Calculated properties

the reaction CH3CH* → CH3C* + H* on Si-terminated C49-TiSi2(021) (axes a < c < b) by rev-vdW-DF2 (remark: this method missed its lab check) → forward barrier E_a,fwd, referenced to the adsorbed reactant 0.66 eV
CH2C(O)CHC(CH2)O* → CH2C(O)CHC(CH)O* + H* on Rh(111) precovered with 3.0 I/nm², 1.01 nm² of surface per periodic cell by RPBE//rev-vdW-DF2 → forward barrier E_a,fwd, referenced to the adsorbed reactant 0.87 eV, activation barrier for the back reaction starting from separately adsorbed products 0.70 eV, ΔΔE_TS (covered − clean, each vs. gas phase) 0.51 eV
splitting of adsorbed CO into adsorbed carbon and oxygen atoms on the (211) surface of iridium already carrying 3.7 oxygen atoms per square nanometer, 1.09 nm² of surface per periodic cell by r2SCAN+rVV10//rev-vdW-DF2 (remark: the same calculation in rev-vdW-DF2 missed its lab check on clean surfaces' barriers) → forward barrier E_a,fwd, referenced to the adsorbed reactant 2.70 eV, activation barrier for the back reaction starting from separately adsorbed products 0.78 eV, energy of the activated complex relative to the reactant in the gas phase 0.43 eV, ΔΔE_TS (covered − clean, each vs. gas phase) 1.04 eV
the reaction HCl* → Cl* + H* on Si-terminated tetragonal MoSi2(112) precovered with 9.7 F per nm², 1.24 nm² cell by rev-vdW-DF2 (remark: this method missed its lab check on clean surfaces' barriers; the surface itself rearranges; may include a further rebuilding of the surface) → forward barrier E_a,fwd, referenced to the adsorbed reactant 0.57 eV, ΔΔE_TS (covered − clean, each vs. gas phase) 0.33 eV
reaction Ru(tmm)(CO)3* → Ru(CH2C(CH)CH2)(CO)3* + H* on Ru(0001) precovered with 7.5 NH per nm², 1.59 nm² cell, tmm: trimethylenemethane by optB88-vdW//rev-vdW-DF2 (remark: the same calculation in rev-vdW-DF2 missed its lab check on clean surfaces' barriers) → forward barrier E_a,fwd, referenced to the adsorbed reactant 0.47 eV, energy of the activated complex relative to the reactant in the gas phase -1.92 eV, ΔΔE_TS (covered − clean, each vs. gas phase) 0.81 eV
the reaction Ti(NH3)Cl2* → Ti(HCl)(NH2)Cl* on N/Ti-terminated TiN(100) by RPBE//rev-vdW-DF2 → forward barrier E_a,fwd, referenced to the adsorbed reactant 1.61 eV
BN* dissociation to B* and N* on the Al-terminated Al3Ti(110) surface by rev-vdW-DF2 (remark: this method missed its lab check) → forward barrier E_a,fwd, referenced to the adsorbed reactant 1.18 eV
bond scission in CCCCC* to give CCCC* and C* on a δ-Ni2Si(100) slab terminated by Ni atoms (bulk cell with b < a < c) by r2SCAN+rVV10//rev-vdW-DF2 (remark: the same calculation in rev-vdW-DF2 missed its lab check) → forward barrier E_a,fwd, referenced to the adsorbed reactant 1.29 eV
reaction Mo(PhEt)2* → Mo(cyclo[C(CHCH3)CHCHCHCHCH])(PhEt)* + H* on Mo(110) precovered with 9.1 NH per nm², 1.75 nm² cell, PhEt: ethylbenzene by r2SCAN+rVV10//rev-vdW-DF2 (remark: the same calculation in rev-vdW-DF2 missed its lab check on clean surfaces' barriers; the program warned about an electronic state; the layer rearranges into a higher form than its reference, and a lower one may exist) → forward barrier E_a,fwd, referenced to the adsorbed reactant 0.33 eV
reaction AlH3(N(CH3)3)* → AlH2(N(CH3)3)* + H* on Al-terminated θ-CuAl2(001) precovered with 1.1 dmap per nm², 1.83 nm² cell, dmap: 1-dimethylamino-2-propoxide by rev-vdW-DF2 (remark: this method missed its lab check on clean surfaces' barriers; the surface itself rearranges) → forward barrier E_a,fwd, referenced to the adsorbed reactant 0.56 eV, energy of the activated complex relative to the reactant in the gas phase -1.06 eV
the reaction Rh(C2H4)2* → Rh(C2H4)* + C2H4* on Al/Rh-terminated RhAl(110) by RPBE//rev-vdW-DF2 → forward barrier E_a,fwd, referenced to the adsorbed reactant 1.03 eV
the reaction CH2CNC* → CH2C* + CN* on Co/Si-terminated CoSi(100) by r2SCAN+rVV10//rev-vdW-DF2 (remark: the same calculation in rev-vdW-DF2 missed its lab check; the slab's lower magnetic state isn't used) → forward barrier E_a,fwd, referenced to the adsorbed reactant 1.13 eV
the reaction AlH3F* → AlH2F* + H* on Al-terminated γ-TiAl(110) by optB88-vdW//rev-vdW-DF2 (remark: the same calculation in rev-vdW-DF2 missed its lab check; a bond is so stretched that an adsorbate may be little more than its pieces) → forward barrier E_a,fwd, referenced to the adsorbed reactant 0.30 eV
the reaction CH2* → CH* + H* on Si-terminated CoSi2(111) precovered with 16.1 Si per nm², 1.12 nm² cell by r2SCAN+rVV10//rev-vdW-DF2 (remark: the same calculation in rev-vdW-DF2 missed its lab check on clean surfaces' barriers) → forward barrier E_a,fwd, referenced to the adsorbed reactant 1.80 eV, activation barrier for the back reaction starting from separately adsorbed products 1.29 eV, ΔΔE_TS (covered − clean, each vs. gas phase) 0.66 eV
surface reaction CCCHCC_ads → CCCCC_ads + H_ads on CoAl(110), Al/Co termination by rev-vdW-DF2 (remark: this method missed its lab check) → forward barrier E_a,fwd, referenced to the adsorbed reactant 1.65 eV
the reaction CCHCHCHCO* → CCHCHCHC* + O* on Ni(111) by r2SCAN+rVV10//rev-vdW-DF2 (remark: the same calculation in rev-vdW-DF2 missed its lab check) → forward barrier E_a,fwd, referenced to the adsorbed reactant 0.80 eV